transition-state theory on r²SCAN-D4//PBE0-D3(BJ) predicts that the gas-phase reaction TaCl5 + SiH4 → TaHCl4 + SiH3Cl (remark: not checked against measurements) has a log10 of the rate per molecule in s⁻¹ under 100 Pa of the co-reactant (200 °C) of -5.3, a log10 of the rate per molecule in s⁻¹ under 100 Pa of the co-reactant (300 °C) of -3.8 and a log10 of the rate per molecule in s⁻¹ under 100 Pa of the co-reactant (400 °C) of -2.8. transition-state theory on CCSD(T)//PBE0-D3(BJ) gives the gas-phase reaction MoCpH(CO)3 + NH3 → MoH(NH2)(CO)3 + CpH (remark: not checked against measurements; the saddle lies below the separated products; the barrier from the reactants' complex may be much higher) a log10 of the rate per molecule in s⁻¹ under 100 Pa of the co-reactant (200 °C) of -21.3, a log10 of the rate per molecule in s⁻¹ under 100 Pa of the co-reactant (300 °C) of -17.2 and a log10 of the rate per molecule in s⁻¹ under 100 Pa of the co-reactant (400 °C) of -14.3. transition-state theory on r²SCAN-D4//PBE0-D3(BJ) gives the gas-phase reaction TiBr4 + HF → TiFBr3 + HBr (remark: not checked against measurements; the barrier from the reactants' complex may be much higher) a log10 of the rate per molecule in s⁻¹ under 100 Pa of the co-reactant (200 °C) of 1.2, a log10 of the rate per molecule in s⁻¹ under 100 Pa of the co-reactant (300 °C) of 1.6 and a log10 of the rate per molecule in s⁻¹ under 100 Pa of the co-reactant (400 °C) of 2.0. transition-state theory on CCSD(T)//PBE0-D3(BJ) predicts that the gas-phase reaction Zr(NMe2)4 + H2S → Zr(NMe2)3(SH) + HNMe2 (remark: not checked against measurements; the reactants first form a complex; the barrier from the reactants' complex may be much higher) has a log10 of the rate per molecule in s⁻¹ under 100 Pa of the co-reactant (200 °C) of 2.3, a log10 of the rate per molecule in s⁻¹ under 100 Pa of the co-reactant (300 °C) of 2.3 and a log10 of the rate per molecule in s⁻¹ under 100 Pa of the co-reactant (400 °C) of 2.3.